crystal & space group & case & method & remark & result \\
\hline
tetragonal As$_2$Ba$_3$Dy$_2$O$_5$Zn$_2$ & P4$_2$/mnm & - & r2SCAN+rVV10 & - & density 6.80 g/cm³; energy above competing phases 3 meV/atom \\
WSb2O6 & Pc & - & Meep, on r2SCAN with the gap of HSE06 & - & efficiency of a flat lens's zone at 633 nm 48 % \\
rhombohedral tricalcium tungstate (Ca$_3$WO$_6$) & R3 & temperature: 300 & Boltzmann equation in r2SCAN+U & - & mean lattice thermal conductivity in r2SCAN+U at 300 K 4.78 W/(m K); lattice thermal conductivity in its worst direction at 300 K by the Boltzmann equation in r2SCAN+U 4.01 W/(m K); ratio of the best direction's lattice thermal conductivity to the worst's at 300 K by the Boltzmann equation in r2SCAN+U 1.29; mean width of the phonons, as a share of their frequency, in r2SCAN+U at 300 K 2.6 %; share of the lattice thermal conductivity that is tunnelling between modes at 300 K by the Boltzmann equation in r2SCAN+U 7.46 % \\
cubic AlSe$_4$Zn$_3$ & P-43m & - & DFT (r2SCAN) & - & shear modulus 4 GPa; Young's modulus 13 GPa \\
Ag2BeSiO4 & Pc & - & DFT (r2SCAN) & - & shear modulus 44 GPa; Young's modulus 118 GPa \\
NiAs-type magnesium telluride & P6$_3$/mmc & - & AMSET without the carriers' screening of phonons (r2SCAN's bands fitted to HSE06's, with spin-orbit coupling) & - & share of polar phonons in the pure crystal's scattering of holes at 600 K 96 %; ratio of the best axis's peak power factor with holes at 600 K by AMSET to the worst axis's at that doping 1.5; peak power factor with holes at 600 K by AMSET along the best axis 11.3 μW/(cm K²); conductivity with 10¹⁹ holes per cm³ at 600 K by AMSET 16 S/cm; mobility with 10¹⁹ holes per cm³ at 600 K by AMSET 10 cm²/(V s) \\
monoclinic N$_3$ReV$_5$ & Cm & - & DFT (r2SCAN) & - & root-mean-square Fermi velocity 2.49 10⁵ m/s; plasma frequency along a 3.39 eV; plasma frequency along b 3.29 eV; plasma frequency along c 3.91 eV \\
trigonal C$_3$Sc$_2$Ti & P-3m1 & - & DFT (r2SCAN) & - & density 4.07 g/cm³; energy above competing phases 227 meV/atom; cohesive energy 6.43 eV/atom; states at Fermi level 0.49 per eV per atom \\
monoclinic Mg$_2$S$_8$Sn$_3$ & C2/m & temperature: 300 & Boltzmann equation in PET-MAD, on a structure that the potential relaxed and DFT didn't & - & share of the lattice thermal conductivity that is tunnelling between modes at 300 K by the Boltzmann equation in a learned potential 10.00 %; share of the heat-carrying phonons' scattering that is by four-phonon collisions at 300 K by the Boltzmann equation in a learned potential 7.0 %; free path beyond which half of the heat is carried at 300 K by the Boltzmann equation in a learned potential 29.6 nm; lattice thermal conductivity along a at 300 K by the Boltzmann equation in a learned potential 3.04 W/(m K); lattice thermal conductivity along b at 300 K by the Boltzmann equation in a learned potential 4.19 W/(m K); lattice thermal conductivity along c at 300 K by the Boltzmann equation in a learned potential 1.24 W/(m K) \\
BeGeAs2 & I-42d & (114) surface & DFT (r2SCAN) & may be polar & surface energy 1.03 J/m² \\
triclinic Be$_{11}$S$_{13}$Zn$_3$ & P1 & temperature: 300 & DFT (r2SCAN) & - & mean lattice thermal conductivity with one isotope of each element at 300 K by the Boltzmann equation in r2SCAN 18.60 W/(m K); share of the heat-carrying phonons' scattering that is by four-phonon collisions at 300 K by the Boltzmann equation in r2SCAN 8.2 %; free path beyond which half of the heat is carried at 300 K by the Boltzmann equation in r2SCAN 34.5 nm \\
orthorhombic MgN$_2$Zn$_2$ & Ibca & - & DFT (r2SCAN) & - & energy of formation -0.35 eV per atom \\
monoclinic GeHgRb$_2$Te$_6$Zn$_2$ & P2$_1$ & - & r2SCAN+rVV10 & - & energy of formation -0.50 eV per atom \\
Li3BO & P-3m1 & - & DFT (r2SCAN) & - & net moment 0.00 μB per atom \\
trigonal Ga$_2$HfS$_4$ & P3m1 & temperature: 300 & r2SCAN+rVV10 & - & lattice thermal conductivity in r2SCAN with dispersion forces at 300 K in the best direction 26.5 W/(m K); mean lattice thermal conductivity with one isotope of each element at 300 K by the Boltzmann equation in r2SCAN 18.91 W/(m K); share of the heat-carrying phonons' scattering that is by four-phonon collisions at 300 K by the Boltzmann equation in r2SCAN 11.0 %; free path beyond which half of the heat is carried at 300 K by the Boltzmann equation in r2SCAN 93.0 nm; lattice thermal conductivity along a at 300 K by the Boltzmann equation in r2SCAN 26.50 W/(m K); lattice thermal conductivity along b at 300 K by the Boltzmann equation in r2SCAN 26.50 W/(m K) \\
tetragonal As$_2$GeI$_2$Zn$_2$ & P-4m2 & temperature: 600, bands: hse06, carriers: electrons, doping: 19 & r2SCAN's bands fitted to HSE06's (with spin-orbit coupling) & - & band gap of the bands used, in HSE06 with spin-orbit coupling 1.11 eV \\